Calculated properties

DFT (PBE) gives ordered Al0.5In0.5N (space group P-4m2) (remark: doubtful: it includes the strain energy of another functional's geometry) an enthalpy of mixing ΔH_mix from the F-43m end members AlN and InN of 61.87 meV atom⁻¹.